Simulation summary

According to a test of r²SCAN's magnetic order (no splitting calculated), Co₂Ga₂Se₂S₃ (space group P3̄m1, No. 164) has a mean altermagnetic spin-splitting energy calculated with the HSE06 hybrid functional of 0.000 eV.